Calculated properties

According to r2SCAN+rVV10, RuBi4I2 (space group I4/m) has a conduction-band effective mass of 0.72 m₀.
At the DFT-r2SCAN level, InOI (space group Pmmn) shows a conduction-band effective mass of 0.24 m₀.
According to DFT-r2SCAN, Sr2Sb2O2Se3 (space group C2/m) has a conduction-band effective mass of 0.33 m₀.
According to DFT-r2SCAN, rock-salt CaTe (space group Fm-3m) has a conduction-band effective mass of 0.38 m₀.